Simulation summary

Formula, Space group, Case, Functional, Remark, Result
SrPbCdO2Cl2, Cm, "neutral Cd vacancy (V_Cd), 28-atom cell", r2SCAN, -, computed widest gap in the density of states around E_F 2.872 eV; computed gap between the highest occupied and lowest unoccupied levels 0.265 eV
Y5Ag2In, I4/mcm, "Mg substituting for In, 1 in 4", PBEsol, -, density of states within about 0.4 eV of the Fermi energy 1.237 states/eV per atom
MgCdZnSe3, P3m1, "neutral Mg vacancy (V_Mg), 54-atom cell", r2SCAN, "doubtful: the moment doesn't fit the electron count, so bands are partly filled on this k-mesh", net spin magnetisation per cell 1.621 μB; largest single-site spin moment (m_max) 0.335 μB
Ti3Cu2Al4 (010) surface, C2/m, 8.5 Å film, PBEsol, -, density of states within about 0.2 eV of the Fermi energy 0.824 states/eV per atom
In7As5Sb2, Immm, "neutral As vacancy (V_As) (site 1 of 3), 28-atom cell", r2SCAN, -, mean radial displacement of the defect's first coordination shell (positive outward) 0.224 Å; maximum host-atom displacement Δr_max 0.265 Å
Sr3BSbO3, P6_3/mmc, "Sb-site Sn (Sn_Sb), 1 in 6", BEEF-vdW, -, net spin magnetisation per cell 1 μB; largest single-site spin moment (m_max) 0.237 μB
La2Mo2C3, C2/m, -, PBEsol, -, volume per atom 16.0 Å³/atom
Rb2TlInO4, P2/m, -, PBE0, -, computed widest gap in the density of states around E_F 3.131 eV; computed gap between the highest occupied and lowest unoccupied levels 3.131 eV